Computed values

When a Zn atom (bonded to 4 O; 3.65 Å from the defect) at interstitial H (charge -1; as H on metal; nearest metals In at 1.7 Å, Ga at 2.4 Å, In at 2.6 Å, In at 3.1 Å and In at 3.2 Å) in amorphous InGaZnO4 is calculated with DFT (r2SCAN) (remark: not checked against measurements; a learned potential made the glass; usually not the lowest form at this charge; without the cell's charged background, about 0.2 eV higher per unit of positive charge; with the core hole its sign may differ), the initial-state Zn 1s core-level shift (CLS) from the mean Zn binding energy in the defect-free film is -0.55 eV and the initial-state contribution to the Zn 1s binding energy shift, referenced to the same atom with no defect present is -0.03 eV.